| Compound | Symmetry | Case | Theory | Margin from the conduction edge up to the lowest empty d level by G0W0 from r2SCAN [eV] |
|---|---|---|---|---|
| tetragonal zinc manganite | I4₁/amd | start: r²SCAN | spin-polarised G₀W₀@r²SCAN | 0.00 |
| orthorhombic Rh₂Mn₂MgO₈ | Imm2 | start: r²SCAN | spin-polarised G₀W₀@r²SCAN | 0.00 |